DFT results

formula  symmetry  system  functional  remark  result
alpha-Al2O3  -  Ni_i, charge +1, spin 1/2, about Ci symmetry, nucleus: Ni with 6 O at 2.01 to 2.13 Å and 2 Al at 2.18 Å, part of the defect and with the most spin  DD-PBE0 on HSE06 geometries  not checked against measurements  ⁶¹Ni quadrupole coupling constant -85.3 MHz
fivefold-coordinated site on GaF3(01-12)  -  ligand transfer F* + BCl3 → Cl* + BFCl2, which hands Cl to a top Ga atom (originally bonded to 5 F; already with 2 Cl in place of as many F), in-plane supercell area: 2.01 nm2  r²SCAN+rVV10  other bonds change too; the saddle covers only a later part of the step  difference in zero-point vibrational energy between the transition state and the separated reactants 0.01 eV
the gas-phase protolysis MoCp2Cl2 + CH3OH → Mo(CH3O)Cp2Cl + HCl  -  -  transition-state theory with Eckart tunneling on r²SCAN-D4//ωB97X-D3(BJ)  the same calculation in ωB97M-V missed its lab check on rates  log10 of the high-pressure-limit rate constant (cm³ molecule⁻¹ s⁻¹) at 100 °C -27.5; log10 of the high-pressure-limit rate constant (cm³ molecule⁻¹ s⁻¹) at 200 °C -24.8; log10 of the high-pressure-limit rate constant (cm³ molecule⁻¹ s⁻¹) at 300 °C -23.1; log10 of the high-pressure-limit rate constant (cm³ molecule⁻¹ s⁻¹) at 400 °C -21.9
hexagonal La2O3  P-3m1, trigonal  Cu_La, atoms exchanged with reservoirs of the pure elements  HSE06  a hybrid suits this metal reservoir poorly; not checked against measurements  defect formation energy at mid-gap 7.42 eV; favored charge state for the Fermi level at the gap center -2 e; energy of formation for net charge +3 with the electron chemical potential at the VBM 5.38 eV; energy of formation for net charge +2 with the electron chemical potential at the VBM 6.23 eV; energy of formation for net charge +1 with the electron chemical potential at the VBM 7.39 eV; energy of formation for net charge 0 with the electron chemical potential at the VBM 8.67 eV
wurtzite AlN  P63mc  Ti on Al's site next to interstitial H, charge -1, spin 1/2, about Cs symmetry, nucleus: Ti with 1 H at 1.73 Å and 4 N at 1.99 to 2.13 Å, part of the defect and with the most spin  HSE06  transition-metal guests' couplings missed their lab check; the orbital term is left out, and may be large  dipolar hyperfine constant T for ⁴⁷Ti (A∥ = a_iso + 2T) -14.0 MHz
uncovered (110) face of tungsten  -  F atom (bonded to 2 W of the surface; one of 2 alike) of reacted SF4 (split into S (on W) and 4 × F (on W)), adsorbed at a surface density of 0.88 × 10¹⁴ per cm²  r²SCAN+rVV10  other products may be lower  shortest adsorbate–surface F–W distance 2.11 Å; longest adsorbate–surface F–W bond 2.12 Å; z − z(top heavy atom of the adsorbate-free surface) 1.6 Å
alpha-quartz SiO2  P3221, trigonal  B_i, N↑ − N↓ equivalent to 0 μB at q = +3 and 1 μB at q = +2  HSE06  one charge is never the lowest (negative U); an unsure charge correction; the carrier changes its orbital on the way; one vibration describes it poorly; such barriers missed their lab check, and real ones can be far lower  classical hole capture barrier at charge +2 from the configuration coordinate diagram 0.00 eV
clean AlN(11-20)  -  neutral As atom on N's site, 1.07 nm² cell  r²SCAN+rVV10  -  mean length of the As atom's bonds to the host (in the top atomic layer) 2.43 Å; mean length of the As atom's bonds to the host (in the second atomic layer) 2.44 Å; mean length of the As atom's bonds to the host (in the third atomic layer) 2.41 Å; mean length of the As atom's bonds to the host (in the fourth atomic layer) 2.40 Å; mean length of the As atom's bonds to the host (in the fifth atomic layer) 2.40 Å